Compound  Space group  System  Theory  Remark  Result
the gas-phase dissociative ionization e⁻ + SnMe3(NH2) → SnMe3⁺ + NH2 + 2 e⁻  -  -  r²SCAN-D4//ωB97X-D3(BJ)  not checked against measurements  thermochemical threshold energy at 0 K 9.47 eV
gas-phase reaction AlCl2(NiPr2) → AlHCl2 + iPrN=CMe2  -  -  PBE0-D3(BJ)  -  magnitude of the transition state's imaginary frequency 586 cm-1; C-H distance in the transition state (breaking bond) 1.720 Å; Al-N distance in the transition state (breaking bond) 1.897 Å; Al-H distance in the transition state (forming bond) 1.671 Å
the aqueous cleavage of the Si-Ge bond of Si(GeH3)(OH)2-GeH3 (a cluster model of SiGe) by two HF  -  3 further explicit waters, etchant at 1 mol/L, its parts already together, associative path  r²SCAN-D4/SMD//B3LYP-D4  this method missed its lab check; the change with temperature is unreliable; ωB97M-V's barriers for Ge and SiGe are far above those from measured etch rates  log10 of the Eyring rate per bond in s⁻¹ (80 °C, 1 mol/L of preassociated etchant) 2.6
amorphous In-Ga-Zn-O (In:Ga:Zn = 1:3:2)  -  O atom (bonded to 1 In, 1 Ga and 1 Zn; 3.51 Å from the defect) at interstitial H (charge -1; as H on metal; nearest metals Ga at 1.5 Å, Zn at 2.5 Å, In at 2.5 Å, Ga at 3.0 Å and Zn at 3.4 Å)  r2SCAN  such values missed their lab check; a learned potential made the glass; usually not the lowest form at this charge  quadrupole coupling C_Q of ¹⁷O 4.73 MHz; field-gradient asymmetry η 0.20
L21 Ni2CuSn  -  DFT-r2SCAN optimised crystal structure  PBEsol  the lattice has imaginary phonons at 295 K in one or more functionals  mean Fermi velocity 6.54 ×10⁵ m/s
gaseous Y(MeCp)3  -  name: tris(methylcyclopentadienyl)yttrium  ωB97M-V//ωB97X-D3(BJ)  not checked against measurements; more diffuse functions might bind the anion more  adiabatic electron affinity 0.19 eV; anion vertical detachment energy 0.17 eV
amorphous SiBCN with 8 at.% H (Si28B24N54C8H10 model)  -  reaction Si-C + H2 → Si-H + H-C of one molecule with one Si-C bond, at one 1.82 Å bond picked for a low transition state, with the attacked Si bonded to 3 N and 1 C, and the leaving C to 1 B and 2 Si at angles of 106° and 133° to the bond, with the molecule beside it, before it reacts  r²SCAN+rVV10  the glass is a bond-switching model; other bonds change too  Bader charge of the attacked Si 3.04 e; Bader charge of the leaving C -2.58 e; Bader charge of the molecule's attacking H -0.02 e; Bader charge of the transferred H 0.01 e
(2×1)-reconstructed Si(001) slab with the remaining surface sites capped by Cl atoms  -  reaction Si(SiH3)4(g) → Si(SiH3)3* + SiH3* (dissociative adsorption) at the two atoms of one dimer (bare Si and bare Si), simulation cell of area 2.36 nm²  r²SCAN+rVV10  not checked against measurements  adsorption energy before reaction (negative if bound) -1.13 eV; reaction energy (from the separated reactants to the product) -2.01 eV
alpha-quartz SiO2  P3221  Os on Si's site, net spin 2 μB at charge 0 and 3 μB at charge -1, in a metastable form at charge 0  HISS  this method missed its lab check  transition level above valence band (0/-1) 5.15 eV; transition level below conduction band (0/-1) 3.82 eV
interstitial Al in amorphous TaC  -  initially placed in the largest voids and relaxed, averaged over sites  RPBE on r²SCAN geometries  the same calculation in r2SCAN missed its lab check; a learned potential made the glass; the glass settled further at some sites; other atoms move most in some hops; single hops understate the barrier to diffusion  barrier of the easiest single hop 1.68 eV; solution energy at the easiest hop's saddle (against bulk Al) 1.36 eV
gas-phase reaction SiCl3N(C(CH3)(NCH3))(CH3) → CH3NC(CH3)NCH2 + SiHCl3  -  -  RPBE//PBE0-D3(BJ)  not checked against measurements  reaction enthalpy at 298 K 145.7 kJ/mol
amorphous In-Ga-Zn-O (In:Ga:Zn = 3:1:2)  -  In atom (bonded to 6 O; 3.56 Å from the defect) at an O vacancy holding one H (charge +1; as H on metal; the missing O was bonded to 2 In, 1 Ga and 1 Zn; nearest metals Zn at 2.0 Å, In at 2.1 Å, Ga at 2.3 Å, In at 2.5 Å and Zn at 3.2 Å)  r2SCAN  such values missed their lab check, which had only other elements; a learned potential made the glass  quadrupole coupling C_Q of ¹¹⁵In -112 MHz; field-gradient asymmetry η 0.21
wurtzite AlN with 16.7% Mg and 8.33% Ta on the cation sublattice  -  (0001) film, 0% biaxial strain, one Al36Mg8Ta4N48 SQS  r²SCAN+rVV10  not checked against measurements  lattice constant a 3.180 Å; lattice constant c 5.024 Å
gas-phase dissociative electron attachment e⁻ + nBuOH → CH3CH2CH2CH2O⁻ + H  -  parent molecule: 1-butanol  r²SCAN-D4//ωB97X-D3(BJ)  not checked against measurements  thermochemical threshold energy at 0 K 2.52 eV
MoS2/WS2/MoS2 van der Waals heterostructure with the stacking sequence AbA/BcB/AbA  -  atomic planes listed from the bottom, A/B/C for anions, layers strained to share one in-plane unit cell  rev-vdW-DF2 with spin-orbit coupling  not checked against measurements  calculated band gap 1.01 eV
pristine (110) facet of Mo  -  ordered monolayer of the phosphonic acid C10H6F17O3P (R-PO(OH)2 → RPO3* + H2, R = 1H,1H,2H,2H-perfluorodecyl), 2.86 × 10¹⁴ molecules/cm², 1 per cell  rev-vdW-DF2  this kind of calculation missed its lab check  monolayer thickness (from the uncoated surface's top atom to the molecules', not counting H) 12.8 Å